First-principles data

Calculations on a C atom (in C6H16NSi; bonded to 3 H and C; one of 4 alike) of reacted SiH3(NiPr2) (split into C6H16NSi (on O) and H (on Zn)) on hydroxylated w-ZnO(0001) with a bridging OH coverage of 5.6 nm⁻² (coverage 0.92 per nm²) with r2SCAN ΔSCF on r2SCAN+rVV10 geometries (remark: not checked against measurements; the slab has an unscreened polarization field; other products may be lower) yield a BE(C 1s) − BE(C 1s, C bonded to 3 H and C in SiH3(NiPr2) gas) of -1.86 eV, an initial-state C 1s CLS vs. C with 3 H and one C as nearest neighbors in SiH3(NiPr2) vapor of -0.93 eV and a relaxation contribution to the C 1s chemical shift, referenced to carbon bonded to 3 H and one C in the free SiH3(NiPr2) molecule of -0.93 eV.
With DFT (r2SCAN), we obtain for Sc on Al's site next to interstitial N in wurtzite AlN (space group P63mc) (charge -3) (remark: such values missed their lab check, which had only other elements) an initial-state Al 2p core-level shift (CLS) in binding energy vs. pristine bulk, mean over 2 atoms 2.2 Å from the defect centre of -1.70 eV, an initial-state Al 2p core-level shift (CLS) in binding energy vs. pristine bulk, mean over 2 atoms 2.3 Å from the defect centre of -1.64 eV, a ΔEB(Al 2p) w.r.t. perfect bulk (initial-state approx., 1 atom, 3.0 Å from defect center) of -1.65 eV, a ΔEB(Al 2p) w.r.t. perfect bulk (initial-state approx., 1 atom, 3.3 Å from defect center) of -1.39 eV, an initial-state Al 2p core-level binding-energy shift relative to the perfect crystal (single atom 3.5 Å from the defect center, lower value of the 2 inequivalent sites at that distance) of -2.01 eV and an initial-state Al 2p core-level binding energy shift relative to the pristine crystal for an atom 3.5 Å from the defect center (higher value of 2 inequivalent site types at that distance) of -1.95 eV.
Calculations on hexagonal 2H-MoTe2 (P63/mmc) with Te sites 2.08% occupied by S (5.4×10²⁰ dopants/cm³) (bulk layered crystal, periodic array of neutral dopants, at the undoped r2SCAN+rVV10 lattice, no spin-orbit coupling) with r2SCAN on r2SCAN+rVV10 geometries (remark: not checked against measurements) yield a zone-folding-corrected conduction-band group velocity relative to the undoped band's, at the Fermi level that one electron per dopant would give of 0.98, a fraction of spectral weight remaining in the unfolded conduction band at the one-electron-per-dopant filling level of 87 %, a fraction of conduction-band weight on sulfur at the level one electron per dopant would fill to of 0.3 % and a conduction-band character from the original atom on the dopant site before substitution, at the one-electron-per-dopant Fermi level of 0.5 %.
Calculations on Ge(100)-(2×1) passivated with one H per dimer atom (two per dimer) at an adsorbed HCl coverage of 0.8 per nm² (1.28 nm² cell) with r2SCAN+rVV10 (remark: a rebuilt layer, which a real surface needn't reach; this method missed its lab check on level shifts) yield a vacuum-referenced VBM of the slab's upper half of -5.24 eV and a LUMO energy of the top half of the slab with respect to the vacuum level of -3.69 eV.
Calculations on an In atom (bonded to 5 O; 3.75 Å from the defect) at an O vacancy (charge +2; the missing O was bonded to 1 In and 3 Zn; nearest metals Zn at 2.2 Å, In at 2.2 Å, Zn at 2.3 Å, Zn at 2.3 Å and In at 2.8 Å) in amorphous In-Ga-Zn oxide (In:Ga:Zn = 5:1:3) with DFT (r2SCAN) (remark: not checked against measurements; a learned potential made the glass; without the cell's charged background, about 0.2 eV higher per unit of positive charge; with the core hole its sign may differ) yield an initial-state In 1s binding energy relative to the average for indium in the defect-free film of -0.18 eV and an In 1s binding energy shift in the initial-state approximation, relative to the same atom without the defect of -0.01 eV.
Calculations on Ga_As near the Al2O3/cation-terminated In0.5Ga0.5As(001) interface (2.6 Å into the In0.5Ga0.5As from interface 1, the upper cation-terminated (001) face of In0.5Ga0.5As against Al2O3, at a site bonded to 2 Ga + 2 In) with hybrid DFT (HSE06) (remark: one site in one model; this method missed its lab check) yield an isotropic 69Ga hyperfine splitting constant of the atom bearing the most spin density, in the -1 charge state of 129.8 MHz.
With RPBE at r2SCAN's lattice, we obtain for the nitrogen–tin complex (NO–SnIn) in bixbyite In2O3 (charge +1, C1 symmetry, local vibrational mode: the only one) (remark: its lab check passed, but had no case like this; may lie within the host's longitudinal optical band) a harmonic frequency ω of 645 1/cm.
Calculations on the recoil ejection of H from the surface of Si(111):H (1 H per top Si) + 0.9 HF/nm² (kick along the outward normal to the H atom, which has 1 H-Si bond to the surface and lies 0.69 Å below the highest atom, 1.15 nm² cell at 0 K) with HSE06 on r2SCAN geometries (remark: the same calculation in r2SCAN missed its lab check on differences between elements' cohesive energies) yield a neutral H removal energy at frozen geometry of 3.45 eV.
Calculations on an In atom (bonded to 6 O; 2.77 Å from the defect) at interstitial H (charge +1; as a hydroxyl; nearest metals Ga at 2.3 Å, Ga at 2.6 Å, In at 2.8 Å, Zn at 2.9 Å and In at 3.0 Å) in InGaZnO4 (amorphous, quench rate = 3 K/ps) with HSE06 on r2SCAN geometries (remark: such values missed their lab check, which had only other elements; a learned potential made the glass; includes a lasting rearrangement of the glass) yield a ¹¹⁵In C_Q of -208 MHz.
Calculations on the surface reaction SiHCl3* → SiCl3* + H* over PtSi(011), Si-terminated, axes b < a < c, with a preadsorbed Cl density of 6.3 per nm² (1.58 nm² cell) with r2SCAN+rVV10//rev-vdW-DF2 (remark: the same calculation in rev-vdW-DF2 missed its lab check on clean surfaces' barriers; the surface itself rearranges) yield a reaction barrier measured from the adsorbed reactant of 1.48 eV and an apparent activation energy relative to the gas-phase reactant of 1.13 eV.
Calculations on gaseous Ni(O2CH) (name: (formato)nickel) with binary-encounter-Bethe (BEB) theory on G0W0 levels//ωB97X-D3(BJ) (remark: not checked against measurements) yield a peak value of the total electron ionisation cross-section Q_ion of 9.92 Å² and an electron impact energy at maximum σ_ion of 102 eV.
With PBE0-D3(BJ)//ωB97X-D3(BJ), we obtain for an intermediate of the gas-phase protolysis Pt(CH3)2(cod) + PH3 → Pt(CH3)(PH2)(cod) + CH4 (singlet, whose only reacting bonds are the old Pt-C and the new Pt-P; cod: 1,5-cyclooctadiene) (remark: not checked against measurements) an enthalpy at 298 K with respect to the infinitely separated reactants of 44.2 kJ/mol.
With rev-vdW-DF2, we obtain for Hf(CH2)(CH3)Cp2 adsorbed on Si-terminated HfSi(210) (axes b < c < a) (remark: this method missed its lab check) a ΔEf (vs. Hf(s), CH4(g), H2(g)) of 9.50 eV.
Calculations on the band of the antisymmetric C-H stretch of CH3 bonded to N (mixed with the antisymmetric C-H stretch of CH3 bonded to Si; the higher in wavenumber of 2 such; 2 modes per cell) at the reacting site after the step SiMe2(NMe2)2 → SiMe2(NMe2)* + NMe2* on pristine α-Al2O3(0001) (1.4 nm² cell) with r2SCAN+rVV10 (remark: not checked against measurements; other bonds also changed, which the equation doesn't show; the product may have lower forms) yield an IR intensity per cell with the field normal to the surface of 0.1 km/mol.
Calculations on the polar Pca2₁ phase of Hf0.5Zr0.5O2 with 6.25 cat.% Sr and compensating vacancies on 3.12% of O sites (clamped to the polar phase's (111) plane at +2% biaxial strain, in its own lowest orientation, one quasi-random Hf15Zr15Sr2O62 cell) with r2SCAN+rVV10 (remark: the best-oriented polar phase is strongly distorted) yield an effective number of nearest neighbors of O of 3.3 and a d_mean(O), bond length of 2.141 Å.
Calculations on Mo/Pt(100), single adatom at a close-packed step with r2SCAN+rVV10 (remark: this method missed its lab check on metal adatoms; the program warned about an electronic state; functionals disagree on its spin; one such structure, met by chance) yield an adsorption energy relative to the gas-phase atom after incorporation into or restructuring of the surface of -6.719 eV.
Calculations on gaseous W(SiCl3)Br4 with ωB97X-D3(BJ) yield a total dipole moment of 2.47 D.
With PBEsol on HSE06 geometries, we obtain for the strontium–tantalum complex (SrHf–TaHf) in monoclinic HfO2 (charge -2, spin 1/2, about C1 symmetry, nucleus: Ta with 7 O at 1.94 to 2.29 Å, part of the defect and with the most spin) (remark: transition-metal guests' couplings missed their lab check; much of the isotropic part may be the PAW potential's error; the PAW potential made test molecules' isotropic parts too large; the orbital term is left out, and may be large; the isotropic part lacks core polarization) an A_iso(¹⁸¹Ta) of -262 MHz.
With r2SCAN+rVV10, we obtain for a shorted capacitor of polar (Pca21) ZrO2 (001) between W(110) electrodes (8 cation planes thick, bcc W strained to fit the film, abrupt single-domain model, polarization counted from cubic fluorite, with 1/2 O removed and 1/2 F added for each outermost cation at its top interface, polarized toward the top interface) (remark: not checked against measurements) an out-of-plane zero-field polarization of the structure at the film center, relative to cubic fluorite of 53.4 μC/cm2, a D (mid-film) of 53.3 μC/cm2, a perpendicular strain ε⊥ at the centre of the film, measured from bulk with the same in-plane lattice of -0.1 % and a mean bulk cation–anion polar displacement along the out-of-plane direction of 0.29 Å.
Calculations on the SiHI2–H bond-breaking step SiH2I2* → SiHI2* + H* on Si-terminated t-MoSi2(112) with 1.8 C6H6 nm⁻² preadsorbed (1.65 nm² cell) with optB88-vdW//rev-vdW-DF2 (remark: the same calculation in rev-vdW-DF2 missed its lab check on clean surfaces' barriers; the clean surface was searched harder than the layer; the clean surface's cell may differ in width) yield a TS energy shift, covered minus clean surface, gas-referenced of -0.04 eV.
Calculations on the reaction Ni(tmeda)Cl2* + AlI3* → Ni(tmeda)Cl* + AlClI3* on Al-terminated Ni2Al3(10-11) (tmeda: tetramethylethylenediamine) with harmonic transition-state theory on r2SCAN+rVV10//rev-vdW-DF2 (remark: the same calculation in rev-vdW-DF2 missed its lab check on barriers; an adsorbate has partly split; further bonds break past the saddle) yield a log10(k_rev/s⁻¹) at 300 °C, per site at unit coverages of 9.3.
Calculations on Ga replacing Al near the interface between an Al2O3 overlayer and GaN(0001) (1.1 Å into the amorphous Al2O3 from interface 2, the N face, (000-1), of GaN against Al2O3, at a site bonded to 1 N + 4 O) with DFT (r2SCAN) (remark: one site in one model; shallow levels aren't counted) yield a lowest-energy charge state over the entire GaN bandgap of 0.00 e.
Calculations on In on Al's site near the interface of amorphous Al2O3 on amorphous InGaZnO4 (4.5 Å into the amorphous Al2O3 from interface 2, at a site bonded to 5 O, Fermi level at the VBM of amorphous InGaZnO4, against tetragonal In and fcc Al) with hybrid DFT (HSE06) (remark: one site in one model; not converged with the cell's size; a hybrid's energy for a metal is a doubtful reference; not checked against measurements) yield a formation energy (q = 0) of 4.22 eV.
With RPBE, we obtain for Pd diffusion along the coincidence interface of Ru(0001) with Ti-terminated TiN(111) (matched at 16:13 surface cells, rotated by 13.9°, TiN strained by 0.3% and 0.3%) (remark: the same calculation in r2SCAN missed its lab check; an idealized interface) an energy barrier for migration along [2-1-10] of the pair formed by Pd on a Ru site and a Ru vacancy of 2.23 eV and an energy barrier for migration along [01-10] of the pair formed by Pd on a Ru site and a Ru vacancy of 2.23 eV.